Simulation summary

Task: estimate the WC result for tetragonal GaPu [P4/mmm, no. 123] (remark: not the ground state; doubtful: it includes the strain energy of another functional's geometry).
Answer: energy relative to the I4/mmm structure 12.63 meV/atom

Q: What does DFT-PBEsol give for cubic SeSn [F-43m, no. 216]?
A: The energy relative to the I4/mmm structure is 277.8 meV/atom.